Computed values

| formula | system | theory | remark | Bader charge of Si (ground state) [e] | Bader charge of Si (with the core hole, counting its charge) [e] | adsorbate's gain of Bader electrons with the core hole (which overstates the charge transfer) |
|---|---|---|---|---|---|---|
| pristine copper (111) substrate | Si atom (in C6H16NSi; bonded to 2 H and N, and to 3 Cu of the surface) of reacted SiH3(NiPr2) (split into C6H16NSi (on Cu) and H (on Cu)), coverage 1.14 per nm² | r²SCAN on r²SCAN+rVV10 geometries | other products may be lower | 2.01 | 1.20 | 1.02 |